crystal  case  functional  remark  defect charge stable across the Si bandgap [e]
O vacancy near the Si₄O₅N₂-on-Si(001) interface after S addition to the defect  0.3 Å into the amorphous Si4O5N2 from interface 1  HISS  one site in one model; shallow levels aren't counted  0.00
Si dangling bond with three O back-bonds plus an added H atom near the interface between SiO₂ and Si(110), model 2  3.5 Å into the amorphous SiO2 from interface 1  HISS  one site in one model; shallow levels aren't counted; a lower structure may be missing  0.00